Calculated properties

Q: What does HSE06 give for Ti2Co [I4/mmm] (at 8 GPa)?
A: The net magnetic moment μ is 0.16 μB/atom.

Q: What does LDA give for CaZrCo2 [P4/mmm] (on the lattice of CaZrIr2)?
A: The net magnetic moment μ is 0.00 μB/atom.

Task: estimate the optB86b-vdW result for Ca₂RuZnO₆ [I4/m].
Answer: net magnetic moment μ 0.20 μB/atom

Q: What does AM05+U+SOC give for CoPt₃O₆ [Cmmm] (remark: not the ground state)?
A: The net magnetic moment μ is 0.30 μB/atom.

Task: estimate the BLYP result for PdNi2Ga [P4/mmm] (on the lattice of PdNi2Al).
Answer: net magnetic moment μ 0.19 μB/atom

Q: What does RS-DDH give for MnPtO₃ [R3̄]?
A: The net magnetic moment μ is 0.00 μB/atom.

Q: What does LDA give for CoMn₈ [I4/mmm] (with the lattice vectors of CoNi₈)?
A: The net magnetic moment μ is 0.00 μB/atom.

Q: What does HSE06 give for VCo₃Al₂ [P4/mmm] (-2.4% axial strain in the [001] direction)?
A: The net magnetic moment μ is 0.45 μB/atom.